DFT results

According to r2SCAN+rVV10, a freestanding ZrO2 membrane with (201) faces and 8 cation layers, derived from the antipolar orthorhombic Pbca polymorph (hkl in the 10.1 × 5.3 × 5.1 Å cell setting, 6 H2O/75 Å² adsorbed on each face) (remark: not checked against measurements) has a surface stress f along the 5.26 Å cell axis (f > 0 for tension) of -0.01 N/m, a surface stress perpendicular to the 5.26 Å cell edge (tensile positive) of -0.09 N/m and an absolute in-plane shear surface stress parallel to the 5.26 Å cell edge of 0.00 N/m.